Calculated properties

According to HSE06 on r2SCAN geometries, a Ga atom (bonded to 5 O; 3.12 Å from the defect) at interstitial H (charge -1; as a hydroxyl; nearest metals In at 2.6 Å, Zn at 2.6 Å, Ga at 2.7 Å, In at 2.7 Å and In at 2.7 Å) in amorphous InGaZnO4 (remark: such values missed their lab check; a learned potential made the glass; metals trap two of the electrons, and in HSE06 such forms are almost never as stable as charge +1) has a ⁷¹Ga QCC (C_Q) of 11.8 MHz. At the rev-vdW-DF2 level, the decomposition of adsorbed SiHCl2 to adsorbed SiCl2 and adsorbed H on silicon-terminated TiSi(210) (indexed with b < c < a) (remark: this method missed its lab check) shows an ETS − EIS, with the adsorbed reactant as initial state of 0.51 eV. According to r2SCAN+rVV10, a bilayer of α-In2Se3 (fourfold side down) on α-In2Se3 (fourfold side up) with its upper layer shifted 5/12 of the cell's long diagonal from AcBbA AbBcA stacking (under a vertical pressure of 1 GPa, sites lettered from the bottom, anions in capitals, AcBbA BcCaB is at 1/3) (remark: not checked against measurements; a layer's own planes slip at some shifts, so it may keep its form only by symmetry) has an energy (enthalpy) relative to AcBbA BcCaB stacking of 13.82 meV per unit cell, a van der Waals gap (distance between facing atomic planes) of 2.991 Å and a potential step ΔV (upper minus lower vacuum) of 1.8 mV. According to HSE06 on r2SCAN geometries, an In atom (bonded to 6 O; 2.84 Å from the defect) at interstitial H (charge -1; as a hydroxyl; nearest metals Zn at 2.3 Å, In at 2.5 Å, Zn at 2.5 Å, In at 2.6 Å and Ga at 2.7 Å) in non-crystalline In–Ga–Zn oxide with [In]:[Ga]:[Zn] = 2:1:2 (remark: such values missed their lab check, which had only other elements; a learned potential made the glass; it may ionize in a larger cell; metals trap two of the electrons, and in HSE06 such forms are almost never as stable as charge +1; includes a lasting rearrangement of the glass) has a ¹¹⁵In quadrupole coupling C_Q (eQV_zz/h) of 162 MHz. At the ωB97M-V/SMD//B3LYP-D4 level, water attack on cluster-modeled GeO2 (GeCl(OH)2-OGeH3) with Ge-O bond rupture in aqueous solution (3 further explicit waters, in pure water, associative path) (remark: this method missed its lab check) shows an electronic part (gas phase) of the Gibbs activation barrier at 25 °C of -40.4 kJ/mol, an implicit solvation contribution to the free energy barrier at 25 °C of 16.5 kJ/mol, a ZPE correction to the activation free energy at 25 °C of 6.2 kJ/mol, a ΔH‡_thermal (25 °C, excl. ZPE) of -0.9 kJ/mol and an entropy term (-TΔS) of the free energy barrier at 25 °C of 46.8 kJ/mol. At the HSE06 level, the O interstitial in 2H-WS2 (space group P6_3/mmc, no. 194) (remark: a further charge may be stable; a lower state may be missing; this method missed its lab check) shows a single stable charge state of the dopant of 0.00 e. At the r2SCAN on r2SCAN+rVV10 geometries level, Bi_Pb at the 180° domain wall parallel to (100) in the tetragonal phase of PbTiO3 (with a and b clamped to SrTiO3, charge +1, defect at (0, 0, 0) of the non-polar parent's cell, one defect per 65 Å² of wall) (remark: not checked against measurements; uncorrected for its images' field, which can attract the wall) shows a domain-wall binding energy of the defect (positive = bound) of 0.013 eV and a magnitude of the defect energy difference between the two domains of 0.001 eV. According to r2SCAN with HSE06 band edges, the Na interstitial in zinc blende GaAs (space group F-43m, no. 216) (with the pure elements as reservoirs) (remark: a lower state may be missing; not checked against measurements) has a formation energy with the Fermi level at midgap of 0.62 eV and a favored charge state for the Fermi level at the gap center of 1 e.